compound	space group	case	theory	remark	calculated bandgap energy [eV]	experiment
Li$_{2}$SiTe$_{3}$	Imm2	-	vdW-DF-C09	-	0.16	-
Sn$_{4}$Ge$_{2}$S$_{3}$Te$_{3}$	P2/m	-	DFT (LDA)	-	0.00	-
nickel tin antimonide Ni$_{4}$SnSb	P4mm	[001], [110] shear strain component = +4.5%	PBEsol+DMFT	-	0.00	-
gallium arsenide GaAs$_{5}$	Cc	external pressure of 4 GPa	optB88-vdW	-	0.00	-
Zn$_{5}$Te$_{2}$SSe$_{2}$	P1	P1 ordered phase, 67% dissimilar pairs	r2SCANh	-	2.42	-
C$_{13}$H$_{11}$Br$_{2}$N$_{2}$Sb	Cm	+1.6% (001) biaxial strain, out-of-plane dimension fixed	DFT-HSE06	-	2.99	-
Pd$_{3}$P$_{2}$O$_{8}$	P$\bar{1}$	-	DFT-PBEsol	-	0.74	-
indium oxide In$_{2}$O$_{3}$	Cmc2$_{1}$	under biaxial strain of -3% in the (001) plane	HSEsol	-	2.73	unstrained In2O3 (bixbyite): band gap 2.7 eV (approximate, at zone centre, ARPES)
chromium sulfide Cr$_{7}$S$_{8}$	C2/m	-	DFT-HSE06	not the ground state	0.00	-
GeSb$_{6}$S$_{10}$	R$\bar{3}$m	-	OFR2	-	0.45	-
ordered MoS$_{0.5}$Se$_{1.5}$	Cm	external pressure of 1.5 GPa	DFT (LDA)	-	0.00	-
cadmium niobium oxide CdNb$_{2}$O$_{6}$	C2/m	-	BLYP	-	3.42	-
Sc-Mn-Sn compound ScMnSn	Pnma	-	MVS	-	0.00	-
indium gallium arsenide InGa$_{6}$As$_{7}$	R3m	under biaxial strain of -0.8% in the (0001) plane	GW (G0W0 from r2SCAN)	-	1.16	-
iridium silver sulfide IrAgS$_{4}$	P2/m	-	DFT-PBEsol	-	0.00	-
nickel silicide NiSi	Pmmn	[001], [010] shear strain component = +3.38%	DFT-HSE06	-	0.00	unstrained NiSi (Pnma): band gap 0 eV (metallic, no gap)